First-principles data

free-standing (011) slab of polar orthorhombic (Pca21) HfO₂ with 8 cation layers, polar axis: c, biaxial strain: +1.5%, adsorbates per 38 Å² cell: 1 OH⁻ (positive face) + 1 H⁺ (negative face) by LDA on r2SCAN+rVV10 geometries (remark: not checked against measurements) -> specific surface energy (mean of both faces, relative to the equally strained crystal and free H2O at 0 K) 1.32 J/m2, energy relative to the bulk monoclinic (P21/c) phase without strain and free H2O at 0 K 478.5 meV per cation, E_bulk(parent crystal, same strain) − E_bulk(monoclinic P21/c, unstrained) 84.8 meV per cation, reaction energy ΔE per +/− charge pair deposited on the surfaces of the adsorbate-free slab, with H₂O as reactant (negative if downhill) -2.837 eV
free-standing (101) slab of polar orthorhombic (Pca21) Hf₀.₅Zr₀.₅O₂ with 8 cation layers, polar axis c, Hf and Zr in alternate planes, at -3% biaxial strain, with 1 × (OH⁻ added on the positive face and H⁺ added on the negative face) per 35 Å² cell by LDA on r2SCAN+rVV10 geometries (remark: not checked against measurements) -> specific surface energy (mean of both faces, relative to the equally strained crystal and free H2O at 0 K) 1.23 J/m2, energy relative to the bulk monoclinic (P21/c) phase without strain and free H2O at 0 K 410.1 meV per cation, E_bulk(parent crystal, same strain) − E_bulk(monoclinic P21/c, unstrained) 78.1 meV per cation